Q: What does DFT-r2SCAN give for Mn3FeGe2 (manganese iron germanide) [Ibam]?
A: The photon-energy span of the hyperbolic band is 0.00 eV, the metric chroma (C*) is 4, the color coordinate L* is 78.8, the a* (+ red, − green) is 2, the b* (yellowness/blueness) is 4 and the lowest of the three principal plasma energies is 1.35 eV.

Task: estimate the DFT-r2SCAN result for RuTeSe [P2_13].
Answer: lattice thermal conductivity κ_a at 300 K from r2SCAN BTE calculations 15.02 W/m-K, phonon thermal conductivity along b at 300 K from r²SCAN Boltzmann transport calculations 15.02 W/m-K, phonon thermal conductivity along the c axis at 300 K from r2SCAN Boltzmann transport calculations 15.02 W/m-K, cutoff MFP giving half of the total lattice thermal conductivity at 300 K by the BTE with the r2SCAN meta-GGA 67.3 nm, average LTC at 300 K excluding isotope scattering, from r2SCAN Boltzmann transport calculations 16.81 W/m-K and relative weight of four-phonon processes in the scattering of heat-conducting phonons at 300 K (r2SCAN Boltzmann transport) 3.5 %

Task: estimate the DFT-r2SCAN result for intermetallic BaIn5 [P6/mmm].
Answer: formation energy from the elements -0.35 eV per atom

Q: What does DFT-HSE06 give for DyAlCO [P6_3mc] (remark: 4f levels left out)?
A: The theoretical band gap E_g is 2.14 eV.

Task: estimate the DFT-r2SCAN result for Ag5Al3 [C2/m].
Answer: theoretical band gap E_g 0.00 eV

Task: estimate the Ziman's formula (on r2SCAN's electron-phonon coupling, with PBEsol's spin-orbit correction) result for KSn4Se8 (potassium tin selenide) [R-3m].
Answer: temperature coefficient of the phonon-limited resistivity at 300 K (r2SCAN, with any spin-orbit correction) 0.348 % per K

Task: estimate the DFT-r2SCAN result for Zn5Te4Se [I-4].
Answer: electronic contribution to the dielectric constant from r2SCAN 7.62

Q: What does r2SCAN+DMFT at 600 K with a fixed double counting, paramagnetic, with an assumed rate for phonons give for Co2Ge (cobalt germanide) [Pnma] (remark: with mostly assumed scattering)?
A: The DMFT resistivity at 600 K is 108 μΩ-cm.

When Sr(NO3)2 (Pa-3) is measured, the density is 2.986 g/cm³ (single crystal, 293 K).
Q: What does DFT-r2SCAN give for Sr(NO3)2 [Pa-3]?
A: The calculated density is 3.00 g/cm³, the signed distance to the hull of all other phases (positive above) is -354 meV/atom and the cohesive energy is 4.33 eV per atom.

Task: estimate the r2SCANh result for PbSb2O6-type CaSb2O6 [P-31m] (remark: without LO-TO splitting).
Answer: highest optical phonon frequency at Γ 681 cm^-1

Q: What does Boltzmann equation in r2SCAN give for Sc2SiTe [R-3m]?
A: The wave-like tunneling fraction of the lattice thermal conductivity at 300 K from the Boltzmann transport equation with r2SCAN is 0.78 % and the mean relative spectral width of the phonon modes at 300 K from Boltzmann transport theory at the r²SCAN level is 0.79 %.

Task: estimate the Boltzmann equation in r2SCAN result for delafossite CuScO2 [R-3m].
Answer: wave-like tunneling fraction of the lattice thermal conductivity at 300 K from the Boltzmann transport equation with r2SCAN 0.67 %, lattice thermal conductivity anisotropy ratio κ_max/κ_min at 300 K (BTE, r2SCAN) 1.50, lowest directional κ_L at 300 K (r2SCAN, phonon BTE) 19.24 W/m-K, r2SCAN average phonon linewidth-to-frequency ratio at 300 K 1.6 % and lattice thermal conductivity (κ_xx + κ_yy + κ_zz)/3 at 300 K (r2SCAN, BTE) 22.44 W/m-K